First-principles data

When the etch step CH2F2(g) → CH2F (on 1 O and 1 Y) + F (on 3 Y) (CH2F2 breaking its C-F bond) on bare (111)-oriented bixbyite Y2O3 surface (1.94 nm² surface cell) is calculated with r2SCAN+rVV10 (remark: charges from the smooth valence density), the Bader charge QB (reacting Y, TS) is 2.22 e, the Bader charge QB (reacting O, TS) is -1.34 e, the Bader charge QB (reacting C, TS) is 0.69 e and the Bader charge QB (reacting F, TS) is -0.78 e.